- hexagonal titanium indium carbide Ti₂InC [P6₃/mmc], -0.75% uniaxial strain along [0001]: HSE06 theoretical energy gap 0.00 eV; vs experimental value: unstrained Ti2InC (P63/mmc): band gap 0 eV (a metal, no gap)
- rhombohedral ZnSiO₃ [R3c]: PBEsol (remark: doubtful) mean phonon thermal conductivity κ_ph at a temperature of 300 K 10.45 W/m-K, c-axis lattice thermal conductivity at 300 K 10.73 W/m-K, directionally averaged lattice thermal conductivity at 300 K without isotope scattering 10.65 W/m-K